compound  space group  functional  V/N [A^3/atom]
RhLaBa2O6  C2/m, No. 12  DFT (PBEsol)  15.2
Ni4BPb  P4/mmm, No. 123  hybrid DFT (HSE06)  12.7